Within r2SCAN, a neutral tantalum monovacancy (site 1 of 2) in ordered Ta₂.₅Nb₀.₅Rh in P4̄m2 (32-atom host supercell, chemical potentials taken from the elemental phases) is found to have a defect formation enthalpy ΔHf of 3.42 eV.